Simulation summary

hexagonal rubidium gold telluride RbAuTe [No. 194] by the relaxation of a second structure type (r2SCAN+rVV10) → calculated Kohn–Sham gap change on transformation to the half-Heusler phase 0.00 eV, volume change on transformation to the half-Heusler structure -3.7 %
CsNaSe [P4/nmm] by the relaxation of a second structure type (r2SCAN+rVV10) → calculated Kohn–Sham gap change on transformation to the half-Heusler phase 0.10 eV, volume change on transformation to the half-Heusler structure 1.0 %